crystal  space group  system  method  remark  result
V_O with added N near the a-SiO2/a-InGaZnO4 interface  -  5.6 Å into the a-SiO2 from interface 1  r²SCAN  one site in one model; not checked against measurements  dissociation energy for release of a free N atom, defect charge q = +1 in both initial and final states 2.38 eV; dissociation energy for release of a free N atom, defect charge q = 0 in both initial and final states 5.19 eV
interstitial O near the interface of amorphous Al2O3 on amorphous In3GaZn2O8  -  2.9 Å into the amorphous Al2O3 from interface 2, bonded to 2 Al + 1 In at charge +2, bonded to 2 Al + 1 Zn at charge -2  HSE06  one site in one model; includes a wider rearrangement of the stack; the defect moves or rebonds away from this site; not converged with the cell's size; its depth differs with its charge; this method missed its lab check; includes rebonding  configuration coordinate displacement ΔQ for the 0/-2 transition 23.9 amu^½ Å
decomposition SiF2CH3* → CH3* + SiF2* on MoSi2(110) (tetragonal, Mo/Si-terminated)  -  -  harmonic transition-state theory on optB88-vdW//rev-vdW-DF2  the same calculation in rev-vdW-DF2 missed its lab check on barriers  log10 of the rate constant of the forward reaction in s⁻¹ at 200 °C 2.0; log10 of the rate constant of the forward reaction in s⁻¹ at 300 °C 3.8; log10 of the rate constant of the forward reaction in s⁻¹ at 400 °C 5.0; log10 kb (s⁻¹ per site, unit coverages) at 300 °C 8.6
the first intermediate in the aqueous cleavage of the Ge-O bond of GeF3-OSi(OH)3 (a cluster model of a silicate of Ge) by water  -  3 further explicit waters, in pure water, associative path; at this point: adduct  B3LYP-D4/C-PCM  -  Ge–O distance to the leaving group 1.757 Å
gas-phase ligand exchange Rh(Me-amd)(CO)2 + AlCl3 → RhCl(CO)2 + Al(Me-amd)Cl2  -  Me-amd: N,N'-dimethylacetamidinate  r²SCAN-D4//ωB97X-D3(BJ)  not checked against measurements  TS enthalpy at 298 K relative to separated reactants (singlet pathway, step 1 of 2) -140.5 kJ mol⁻¹
polar orthorhombic (Pca21) Hf0.5Zr0.5O2 with Sn on 6.25% of the cation sites  -  (001) film at +2% biaxial strain, one quasi-random Hf15Zr15Sn2O64 cell, uniform polarization reversal through the tetragonal structure  r²SCAN  not checked against measurements; the tetragonal structure is no minimum here, so the path may pass by others  energy of the switched state relative to the initial state, with the dopant sites unchanged 2.6 meV per formula unit; Ps = ΔP/2 along the c axis 39.0 μC/cm²
clean W(110) surface  -  C atom (bonded to O and Ru, and to 3 W of the surface) of intact adsorbed RuCpEt(CO)2, at a coverage of 0.88/nm²  PBEsol ΔSCF on r²SCAN+rVV10 geometries  not checked against measurements  core-level C 1s binding-energy shift (relative to C bonded to O and Ru in gaseous RuCpEt(CO)2, after adding the adsorbate-free surface's work function) -2.84 eV
clean MgO(100) slab  -  reacted hexafluoroacetylacetone (enol) (split into C5HF6O2 (on Mg) and H (on O)), at a coverage of 0.71/nm²  r²SCAN on r²SCAN+rVV10 geometries  other products may be lower  ΔE_vac relative to the adsorbate-free surface 0.51 eV
Mn_4 cluster on β-Si3N4(10-10) with 4.5 NH2 and 4.5 NH groups per nm²  -  most stable configuration found, no reaction with the surface  HSE06+D3(BJ)//r²SCAN+rVV10  the same calculation in r2SCAN+rVV10 missed its lab check; may include a change of the surface itself; its magnetic state differs between methods  binding energy per atom relative to isolated adatoms (positive = bound) 0.64 eV; Eb = (E_slab + n E_atom − E_cluster/slab)/n 1.26 eV; reaction energy for dissociation into adsorbed fragments of 2 and 2 atoms 1.62 eV
an antiparallel bilayer of CdI2-type ZnBr2 on SnS2 in AbC BaC stacking  -  sites lettered from the bottom, anions in capitals, strained to a common lattice  HSE06 on r²SCAN+rVV10 geometries  not checked against measurements  computed Eg 2.5 eV
HfZrO4 (HZO)  Pc  pair made of Sc on the Hf site and N on the O site, polar orthorhombic phase, alternating Hf/Zr (001) layers, charge state +1, S = 1/2, O site coordinated by 2 Hf and 1 Zr (average distance 2.11 Å), approximately C1 symmetry  HSE06  -  net unpaired spin on all hafnium atoms combined 0.01 electrons; net unpaired spin on all nitrogen atoms combined 0.78 electrons; net unpaired spin on all oxygen atoms combined 0.21 electrons; net unpaired spin on all scandium atoms combined 0.00 electrons; net unpaired spin on all zirconium atoms combined 0.00 electrons
surface reaction Si2H6_ad → SiH3SiH2_ad + H_ad on Si-terminated TaSi2(10-12) in the presence of 6.5 coadsorbed I per nm²  -  1.53 nm² of surface per periodic cell  optB88-vdW//rev-vdW-DF2  the same calculation in rev-vdW-DF2 missed its lab check on clean surfaces' barriers; the surface itself rearranges; an adsorbed state may be short-lived; the layer rearranges into a higher form than its reference, and a lower one may exist; the search may have missed a lower arrangement of the layer  energy barrier for the surface reaction from the adsorbed initial state 1.37 eV; Ea,rev (from separately adsorbed products) 0.38 eV
rutile GeO2 (P42/mnm) with Ce on 4.17% of the Ge sites (1.5×10²¹ cm⁻³)  -  periodic array of neutral dopants, at the undoped r2SCAN lattice, site symmetry mmm, no spin-orbit coupling  HSE06 on r²SCAN geometries  not checked against measurements  computed undoped band-gap energy Eg0 3.720 eV
AlTi2N  P63/mmc  Cl hopping between interstitial positions, in the (001) plane, along the fastest direction, HCl and H2 at 1 bar each, hypothetical dilute solid solution with no compound phases  RPBE + harmonic transition-state theory on rescaled r²SCAN geometries and vibrations  not checked against measurements; one saddle of the network is mostly a move of host atoms, with an assumed prefactor  log₁₀ of the permeability Φ (atoms m⁻¹ s⁻¹) at 100 °C -45.2; log₁₀ of the permeability Φ (atoms m⁻¹ s⁻¹) at 400 °C -17.5; log₁₀ of the permeability Φ (atoms m⁻¹ s⁻¹) at 800 °C -4.6
theta-alumina  C2/m  pair made of Ga on the Al site and F on the O site, lowest-energy configuration for each charge state  HSE06  not checked against measurements  relaxation volume at charge -1, Fermi level at the top of the valence band 7.4 Å³; relaxation volume of the defect with charge -1, electron chemical potential at the CBM 0.1 Å³; dE_f/dε_∥ ((001) biaxial strain, tension positive, charge state -1, EF = E_VBM) -136 meV/%; linear coefficient of E_f(ε) for uniaxial stress in the [100] direction, ε > 0 in tension, charge state -1, εF at the VBM -35 meV/%
bare (001) facet of the β polymorph of Mo2N  -  ordered monolayer of the amine C8H19N (R-NH2 → RNH2*, R = octyl), grafting density 3.69 molecules/nm², 2 per simulation cell  BEEF-vdW on rev-vdW-DF2 geometries  not checked against measurements; r2SCAN+rVV10's magnetism here may be an artefact; the uncoated surface has a lower, rebuilt form  monolayer formation energy per molecule from the uncoated substrate and the vapor (negative values favorable) -1.17 eV
α-cristobalite SiO2(101) with 4.9 single silanols per nm²  -  band of the umbrella of CH3 bonded to Si (2 modes per cell) at the reacting site after the step O-H* + SiMe3(OEt) → O-SiMe2(OEt)* + CH4, 1.6 nm² cell  r²SCAN+rVV10  such values missed their lab check in r2SCAN+rVV10; the product may have lower forms  intensity-weighted average harmonic wavenumber 1279 cm-1; harmonic band position after H → D exchange 1018 cm-1
a-InGaO (In:Ga = 1:2)  -  O atom (bonded to 1 In and 2 Ga; 2.93 Å from the defect) at an O vacancy (charge 0; the missing O was bonded to 1 In and 2 Ga; nearest metals Ga at 1.2 Å, In at 2.2 Å, Ga at 2.6 Å, Ga at 2.8 Å and Ga at 3.5 Å)  r²SCAN  such values missed their lab check; a learned potential made the glass  ¹⁷O QCC (C_Q) 4.99 MHz; quadrupole asymmetry parameter η 0.12
Cd-doped Ge (Fd-3m, 6.8×10²⁰ cm⁻³, 1.56 at.% substitutional Cd)  -  neutral dopants on a regular lattice, r2SCAN cell of the dopant-free crystal, SOC off, L valley used for the CBM  LAK on r²SCAN geometries  not checked against measurements  E(lowest split CBM level, doped) − E_CBM(undoped) 0.041 eV; spectral weight (split conduction band edge, lowest level) 82 %; dopant-induced shift of the second-lowest CBM sublevel 0.281 eV; fraction of conduction-band-edge spectral weight in the second lowest of the split levels 11 %
N2H4 adsorbed on GaN(0001), with OH on three in four of the top Ga atoms and H2O on the rest  -  coverage 0.95 per nm², intact  rev-vdW-DF2//r²SCAN+rVV10  not checked against measurements; the slab has an unscreened polarization field; the surface is metastable, as it has a lower form; at best metastable, as a reacted form is lower in r2SCAN+rVV10  E_ads (negative for stable adsorption) -0.82 eV
near-interface O vacancy complexed with 2 H atoms at o-Hf0.5Zr0.5O2(100)/a-Al2O3  -  0.7 Å into the a-Al2O3 from interface 1  HISS  one site in one model; a lower structure may be missing; not checked against measurements  energy released on binding 2 free H atoms at constant charge +2 4.62 eV; binding energy (positive if bound) relative to 2 free H atoms (Fermi level at mid-gap of orthorhombic Hf0.5Zr0.5O2) 4.62 eV
Ir_2 cluster on Si(111):H with each top-layer Si atom bonded to one H  -  lowest-energy configuration found, surface reaction allowed  r²SCAN+rVV10  an atom lies within the surface; it reacts with the surface, and a lower structure may well be missing  shortest adsorbate–Si(surface) distance 2.26 Å
am-HfO2 with a surface F concentration of 6.7 at./nm²  -  surface F atom (bonded to Hf, and to Hf of the adsorbate; 2.1 Å below the adsorbate-free surface's top heavy atom; one of 2 alike) beside intact adsorbed HfCl4, at a coverage of 0.84/nm²  PBEsol ΔSCF on r²SCAN+rVV10 geometries  its lab check passed, but had no case like this; one small patch, and a learned potential made the glass; the surface is metastable, as it has a lower form; a bond of the surface opens  F 1s core ionization energy (relative to the vacuum level of the surface with no adsorbate, calibrated using one experimental peak) 690.87 eV
a-InZnO (In:Zn = 1:1)  -  O atom (bonded to 4 Zn; 3.47 Å from the defect) at an O vacancy (charge 0; the missing O was bonded to 1 In and 3 Zn; nearest metals In at 1.5 Å, Zn at 1.9 Å, Zn at 2.2 Å, Zn at 2.9 Å and Zn at 3.3 Å)  r²SCAN  such values missed their lab check; a learned potential made the glass  ¹⁷O QCC (C_Q) 2.45 MHz; quadrupole asymmetry parameter η 0.44
otherwise H-covered Si0.25Ge0.75(001)-2×1  -  band of the wag of H bonded to B and Si (mixed with the motion of the slab's own bonds; twist of BH2 bonded to two Si; one mode per cell) at the reacting site after the step B2H6(g) → BH3* + BH3(g) (at the two atoms of one dimer (bare Si and bare Si)), 2.5 nm² cell  r²SCAN+rVV10  not checked against measurements; the product may have lower forms  IIR per cell (E ⊥ surface) 0.0 km/mol
the aqueous oxidation of the Si-Si bond of Si(OH)3-SiH2OH (a cluster model of silicon) by peracetic acid  -  3 further explicit waters, etchant at 1 mol/L, multistep oxidation  ωB97M-V/SMD//B3LYP-D4  this method missed its lab check; a lower path may exist  gas-phase electronic contribution to the activation free energy at 25 °C 57.3 kJ mol⁻¹; ΔΔG‡_solv (continuum model, 25 °C) -39.8 kJ mol⁻¹; ZPE contribution to ΔG‡ at 25 °C 9.7 kJ mol⁻¹; thermal enthalpy component of the free energy barrier at 25 °C -4.8 kJ mol⁻¹; entropic contribution (−TΔS‡) to the Gibbs free energy of activation at 25 °C 62.6 kJ mol⁻¹
monoclinic ZrO2  P21/c  F on O's site next to Hf on Zr's site, charge 0, spin 1/2, on the O site with 3 Zr at a mean 2.09 Å, about C1 symmetry, nucleus: Zr with 7 O at 2.09 to 2.28 Å, 3.37 Å from the atom with the most spin  HSE06  hardly checked against measurements for such a metal; much of the isotropic part may be the PAW potential's error; the isotropic part is numerically unsure by about 3 MHz; the orbital term is left out, and may be large; the isotropic part lacks core polarization  isotropic ⁹¹Zr HFCC 20.9 MHz
an As vacancy with added Cl near the interface of Al2O3 on As-terminated In0.5Ga0.5As(001)  -  1.1 Å into the In0.5Ga0.5As from interface 1, the upper As-terminated (001) face of In0.5Ga0.5As against Al2O3  HSE06  one site in one model; this method missed its lab check  69Ga isotropic hyperfine interaction at the main spin-bearing atom, charge state +1 1799.9 MHz
Al(N(CH3)2)2(iPr-amd) adsorbed on Al/Cu-terminated θ-CuAl2(101)  -  iPr-amd: N,N'-diisopropylacetamidinate  detailed balance with unit sticking on rev-vdW-DF2  this method missed its lab check on binding energies  log10 k_des (s⁻¹) at 200 °C 2.4; log10 k_des (s⁻¹) at 300 °C 5.8; log10 k_des (s⁻¹) at 400 °C 8.2
CH3CH2OH* dissociation to CH2CH2OH* + H* on CH2CHCH2/Ru(0001) with 2.9 CH2CHCH2 species/nm²  -  1.02 nm² of surface per periodic cell  rev-vdW-DF2  -  r(C···H) of the scissile bond in the transition structure 1.50 Å; ν_imag of the transition state (magnitude, slab frozen) 951 cm-1; net atomic Bader charges summed over the adsorbate in the transition state -0.16 e; ZPE correction to Ea,fwd -0.14 eV
carbon dangling bond (three silicon neighbors) with added sulfur near the interface between SiO2 and the polar faces of 4H-SiC  -  1.0 Å inside 4H-SiC from interface 2, SiO2/4H-SiC on the (000-1) C face  HISS  one site in one model; the site was built around H, so may be tight; a lower structure may be missing; not checked against measurements  dissociation energy for release of a free S atom, defect charge q = +1 in both initial and final states 2.49 eV; dissociation energy for release of a free S atom, defect charge q = 0 in both initial and final states 1.59 eV; dissociation energy for release of a free S atom, defect charge q = -1 in both initial and final states 1.77 eV; energy gained on binding a free S atom with the Fermi level at the top of the 4H-SiC valence band 2.33 eV; binding energy relative to an isolated S atom with the Fermi level at midgap of 4H-SiC (positive = bound) 1.59 eV; sulfur binding energy referenced to the isolated atom in the n-type limit (Fermi energy at the CBM of 4H-SiC, positive if favorable) 1.77 eV
InAs (F-43m) with Hg replacing 3.12% of the In atoms (5.6×10²⁰ cm⁻³)  -  periodic dopant array, charge state q = 0, cell fixed to the undoped r2SCAN+rVV10 lattice, no SOC  TASK on r²SCAN geometries  not checked against measurements  number of valence-band holes per acceptor 1